{"formula": "ordered Nb₀.₇₅Ta₀.₂₅Mo", "sg": "P4/mmm, No. 123", "xc": "HSE06", "density of states within about 0.2 eV of the Fermi energy [states/eV per atom]": 0.557, "shear modulus (VRH average) [GPa]": 67.30, "E_VRH [GPa]": 184.5, "elastic stiffness c11 [GPa]": 408.0, "elastic stiffness c12 [GPa]": 158.7, "elastic stiffness c13 [GPa]": 148.6}
{"formula": "Hf₄NiGaN₂", "sg": "P-6m2, No. 187", "case": "on the lattice of Hf4ZnGaN2", "xc": "optB88-vdW", "density of states within about 0.2 eV of the Fermi energy [states/eV per atom]": 0.620}
{"formula": "Ta3Ag", "sg": "Cmmm", "case": "at 8 GPa", "xc": "LDA", "density of states within about 0.2 eV of the Fermi energy [states/eV per atom]": 0.696, "average vF [10⁵ m/s]": 4.516}
{"formula": "MnRh₅Cu₂", "sg": "I4/mmm, No. 139", "case": "+0.8% biaxial strain in the (100) plane", "xc": "r²SCAN", "density of states within about 0.2 eV of the Fermi energy [states/eV per atom]": 1.105, "spin polarization around the Fermi energy [%]": 39.30, "largest on-site spin moment [μ_B]": 3.733, "strain-induced change in total energy [meV per atom]": 1.301, "mean biaxial stress (tension positive) [GPa]": 1.991}
{"formula": "rocksalt YSe", "case": "-1.6% uniaxial strain along [001]", "xc": "SOGGA", "density of states within about 0.2 eV of the Fermi energy [states/eV per atom]": 0.470, "average vF [10⁵ m/s]": 8.716, "strain-induced change in total energy [meV per atom]": 4.066, "uniaxial tensile stress (negative in compression) [GPa]": -3.758}
{"formula": "TaTi2Se6", "sg": "C2/m", "xc": "HSE06+D3(BJ)", "density of states within about 0.2 eV of the Fermi energy [states/eV per atom]": 0.286}
{"formula": "V₅Se₂S₂", "sg": "C2/m, No. 12", "case": "+2.4% biaxial strain in the (001) plane", "xc": "r²SCAN", "density of states within about 0.2 eV of the Fermi energy [states/eV per atom]": 0.675, "strain-induced change in total energy [meV per atom]": 12.51, "mean biaxial stress (tension positive) [GPa]": 5.251}
{"formula": "Rh₈Cu", "sg": "I4/mmm, No. 139", "xc": "TM", "density of states within about 0.2 eV of the Fermi energy [states/eV per atom]": 1.639}
{"formula": "Lu₂C", "sg": "R-3m, No. 166", "case": "on the lattice of Y2C", "xc": "HSE06", "density of states within about 0.2 eV of the Fermi energy [states/eV per atom]": 0.329, "average vF [10⁵ m/s]": 2.357, "shear modulus (VRH average) [GPa]": 39.52, "E_VRH [GPa]": 94.74, "elastic stiffness c11 [GPa]": 162.1, "elastic stiffness c12 [GPa]": 29.59}
{"formula": "CoPt6In", "sg": "P4/mmm", "case": "-1% biaxial strain in the (001) plane", "xc": "r²SCAN", "remark": "not the ground state", "density of states within about 0.2 eV of the Fermi energy [states/eV per atom]": 0.750, "spin polarization around the Fermi energy [%]": 3.25, "largest on-site spin moment [μ_B]": 2.352, "strain-induced change in total energy [meV per atom]": 2.780, "mean biaxial stress (tension positive) [GPa]": -2.872}
{"formula": "Sc₂PSe", "sg": "Pmmn, No. 59", "xc": "optB86b-vdW", "density of states within about 0.2 eV of the Fermi energy [states/eV per atom]": 0.344}
{"formula": "CaCoGe", "sg": "P4/nmm, No. 129", "case": "at 3 GPa", "xc": "HSE06", "density of states within about 0.2 eV of the Fermi energy [states/eV per atom]": 0.348}